Calculations on cyclo[CH(SiI3)CHCHCHCH](ad) → C5H5(ad) + SiI3(ad) on MoSi2(112) (tetragonal, Si-terminated, C5H5 = cyclopentadienyl) with harmonic transition-state theory on optB88-vdW//rev-vdW-DF2 (remark: the same calculation in rev-vdW-DF2 missed its lab check on barriers; the surface itself rearranges) yield a common logarithm of the rate constant of the back reaction in s⁻¹ per site, at 300 °C and unit coverages of 1.3.

Calculations on the reaction CH3CHO* → CH3CO* + H* on Ir(111) with harmonic transition-state theory on RPBE//rev-vdW-DF2 (remark: the saddle is mainly another motion than the bond's breaking) yield a common logarithm of the rate constant of the back reaction in s⁻¹ per site, at 300 °C and unit coverages of 2.2 and a log10 of the probability of reaction per surface impingement from the gas at 300 °C of -7.1.

With harmonic transition-state theory on RPBE//rev-vdW-DF2, we obtain for the reaction CH3CH2CH3* → CH3CH2CH2* + H* on Al-terminated Al3Ti(110) a common logarithm of the rate constant of the back reaction in s⁻¹ per site, at 300 °C and unit coverages of 4.0 and a log10 of the probability of reaction per surface impingement from the gas at 300 °C of -19.7.

Calculations on the reaction NH2* + O* → NH* + OH* on Si-terminated CoSi2(111) with harmonic transition-state theory on optB88-vdW//rev-vdW-DF2 (remark: the same calculation in rev-vdW-DF2 missed its lab check on barriers) yield a common logarithm of the rate constant of the back reaction in s⁻¹ per site, at 300 °C and unit coverages of 13.0.

With harmonic transition-state theory on RPBE//rev-vdW-DF2, we obtain for the reaction CO2* → CO* + O* on Mo(110) precovered with 10.7 O per nm² (1.12 nm² cell) (remark: the layer has a lower arrangement that the search missed) a common logarithm of the rate constant of the back reaction in s⁻¹ per site, at 300 °C and unit coverages of -6.2.

Calculations on the AlCl2 + CuI → AlCl2I + Cu reaction with all species adsorbed on Al-terminated θ-CuAl2(001) with harmonic transition-state theory on RPBE//rev-vdW-DF2 (remark: the surface itself rearranges; the saddle is only one stage's, and another may be higher; DFT didn't follow the whole path) yield a common logarithm of the rate constant of the back reaction in s⁻¹ per site, at 300 °C and unit coverages of 9.2.

Calculations on scission of surface-bound CCCC into surface-bound CCC and a carbon adatom on the Ni/Si termination of NiSi(111) with harmonic transition-state theory on optB88-vdW//rev-vdW-DF2 (remark: the same calculation in rev-vdW-DF2 missed its lab check on barriers; the surface itself rearranges; the saddle has no imaginary mode on a rigid slab; the barrier may be too low, as DFT didn't follow the whole path; the barrier may be far too high, as the path may not begin at the reactant's lowest pose) yield a common logarithm of the rate constant of the back reaction in s⁻¹ per site, at 300 °C and unit coverages of -1.6.

Calculations on cleavage of the bond between Al and CH3CH(CH2)CH3 in CpAl(CH3CH(CH2)CH3)2* yielding CpAl(CH3CH(CH2)CH3)* + CH3CH(CH2)CH3* on the Al/Co-terminated CoAl(110) slab with harmonic transition-state theory on RPBE//rev-vdW-DF2 (remark: the program warned about an electronic state) yield a common logarithm of the rate constant of the back reaction in s⁻¹ per site, at 300 °C and unit coverages of 2.1.

Calculations on the reaction HCOOH* → CHOH* + O* on Ru(0001) precovered with 1.3 PhEt per nm² (1.59 nm² cell, PhEt: ethylbenzene) with harmonic transition-state theory on rev-vdW-DF2 (remark: this method missed its lab check on clean surfaces' barriers; an adsorbed state may be short-lived) yield a common logarithm of the rate constant of the back reaction in s⁻¹ per site, at 300 °C and unit coverages of 4.4.

With harmonic transition-state theory on rev-vdW-DF2, we obtain for H2O2(ads) → OOH(ads) + H(ads) on the W(110) surface (remark: this method missed its lab check on barriers; probably too high; only an estimate, as no saddle converged; a reactant or product has no intact minimum) a common logarithm of the rate constant of the back reaction in s⁻¹ per site, at 300 °C and unit coverages of 11.1.

Calculations on *SiCl2F → *SiCl2 + *F on TaSi2(10-12) (Si-terminated) with harmonic transition-state theory on r2SCAN+rVV10//rev-vdW-DF2 (remark: the same calculation in rev-vdW-DF2 missed its lab check on barriers; the saddle has no imaginary mode on a rigid slab; a lower minimum than the products' lies just after the saddle) yield a common logarithm of the rate constant of the back reaction in s⁻¹ per site, at 300 °C and unit coverages of 12.8.

With harmonic transition-state theory on RPBE//rev-vdW-DF2, we obtain for the reaction Ru(C6H6)(chd)* → Ru(chd)* + C6H6* on Al-terminated RuAl(100) (chd: 1,3-cyclohexadiene) (remark: only an estimate, as no saddle converged) a common logarithm of the rate constant of the back reaction in s⁻¹ per site, at 300 °C and unit coverages of -16.6 and a log10 of the probability of reaction per surface impingement from the gas at 300 °C of -20.4.

Calculations on the MoO2Cl2* + Si* -> MoO2Cl* + SiCl* step on the Si-terminated Mo5Si3(110) slab with harmonic transition-state theory on rev-vdW-DF2 (remark: this method missed its lab check on barriers) yield a common logarithm of the rate constant of the back reaction in s⁻¹ per site, at 300 °C and unit coverages of 3.0.

Calculations on the bond-breaking step that turns adsorbed CH3OH into adsorbed CH3O plus hydrogen adatom on Co/Si-terminated CoSi(100) with harmonic transition-state theory on r2SCAN+rVV10//rev-vdW-DF2 (remark: the same calculation in rev-vdW-DF2 missed its lab check on barriers; the energy of spin polarization is rev-vdW-DF2's; the slab's lower magnetic state isn't used) yield a common logarithm of the rate constant of the back reaction in s⁻¹ per site, at 300 °C and unit coverages of 2.4.

With harmonic transition-state theory on optB88-vdW//rev-vdW-DF2, we obtain for scission of surface-bound CHCC into surface-bound CHC and a carbon adatom on the Al/Sc termination of Al3Sc(111) (remark: the same calculation in rev-vdW-DF2 missed its lab check on barriers; an adsorbed atom has sunk below the surface; a much lower path may exist) a common logarithm of the rate constant of the back reaction in s⁻¹ per site, at 300 °C and unit coverages of 2.6.

Calculations on the reaction TiCpCl3* + AlH2* → TiCpCl2* + AlH2Cl* on Al-terminated γ-TiAl(110) with harmonic transition-state theory on RPBE//rev-vdW-DF2 (remark: a bond is so stretched that an adsorbate may be little more than its pieces; may include the slab's own magnetism) yield a common logarithm of the rate constant of the back reaction in s⁻¹ per site, at 300 °C and unit coverages of 2.4.